Computed values

According to ωB97M-V//r²SCAN+rVV10, the reaction Zr(NH2)2* + 2 F* → Zr vacancy + ZrF2(NH2)2(g) at a top Zr atom (originally bonded to 6 F; already out on the surface, 6.4 Å from its lattice site) on F-terminated m-ZrO2(-111) (18.0 F nm⁻²) (in a rebuilt form of the surface, 1.33 nm² cell) (remark: not checked against measurements; a state may be metastable; includes a rearrangement of the surface; the surface has many rebuilt forms, and lower ones may exist; the surface is metastable, as it has a lower form) has a desorption energy of the etch product of 3.32 eV.